Computed values

crystal  symmetry  theory  calculated electronic band gap [eV]
Co3Pb2  R-3m, #166  MS2  0.00